Simulation summary

Formula & System & Theory & Remark & Result \\
\hline
α-cristobalite SiO2(101) with 4.9 single silanols per nm² & C atom (in C4H11HfO3; bonded to 3 H and C; one of 2 alike) of the adsorbed product of the step O-Hf(OEt)3* + H2O → O-Hf(OH)(OEt)2* + EtOH (earlier: Hf(OEt)4 monomer binds at O-H and loses OEt as EtOH), coverage 0.61 per nm² & PBEsol ΔSCF on r2SCAN+rVV10 geometries & not checked against measurements; the product may have lower forms & core-level C 1s binding-energy shift (relative to C bonded to 3 H and C in gaseous Hf(OEt)4) -0.15 eV \\
clean (001)-oriented monoclinic HfO$_{2}$ surface & C atom (in C5HF6O2; bonded to O and 2 C) of reacted hexafluoroacetylacetone (enol) (split into C5HF6O2 (on Hf and O) and H (on O)), coverage 0.95 per nm² & HSE06 ΔSCF on r2SCAN+rVV10 geometries & not checked against measurements; the surface is metastable, as it has a lower form; other products may be lower & core-level C 1s binding-energy shift (relative to C bonded to O and 2 C in gaseous Hhfac, 1.31, 1.36 and 1.52 Å from its heavy neighbours) -2.68 eV \\